Calculated properties

triclinic osmium aluminum germanide (Os3Al2Ge3) (P-1, no. 2) was studied in r²SCAN, where its density equals 11.55 g/cm^3, its E_hull (compound itself excluded from the hull) equals 41 meV per atom and its atomisation energy per atom equals 5.63 eV/atom. Within r2SCAN+rVV10, triclinic Cs4CrSiP4 (P-1, no. 2) is found to have a formation enthalpy of -0.57 eV/atom. Within r²SCAN, Sr2LaCu6 (P6/mmm) is found to have a magnetic moment of 0.00 Bohr magnetons per atom. Within r²SCAN, hexagonal HfBe2 intermetallic (P6_3/mmc, no. 194) (NSP calculation) is found to have an average volume per atom of 12.7 A^3/atom. Within r2SCAN+D4, Li6LaSb3 (R-3m) is found to have a density of 4.37 g/cm^3 and an E_hull (compound itself excluded from the hull) of 0 meV per atom. Within GGA-PBE, hexagonal copper tantalum molybdenum sulfide (CuTaMo2S6) (P6_3/mcm, no. 193) is found to have a magnetic moment of 0.00 Bohr magnetons per atom. orthorhombic iron nickel phosphide (FeNi4P) (Cmcm, no. 63) was studied in r²SCAN, where its average volume per atom equals 10.9 A^3/atom. tetragonal mercury tin selenide (Hg2SnSe4) (I-42m, no. 121) was studied in r2SCAN+rVV10, where its K0 equals 30 GPa. cubic actinium arsenide (AcAs) (Fm-3m, no. 225) was studied in HSEsol, where its computed energy band gap equals 0.32 eV. tetragonal PaAsTe (I4/mmm, no. 139) was studied in r2SCAN+rVV10, where its average volume per atom equals 25.1 A^3/atom. Within r²SCAN, monoclinic potassium copper cobalt sulfide (K3Cu4Co2S6) (C2/m, no. 12) is found to have a density of 3.90 g/cm^3, an atomisation energy per atom of 3.76 eV/atom and an electronic density of states at the Fermi level N(EF) of 0.526 per eV per atom. triclinic silver cobalt fluoride (AgCo2F6) (P1, no. 1) was studied in r2SCAN+U, where its computed energy band gap equals 0.95 eV.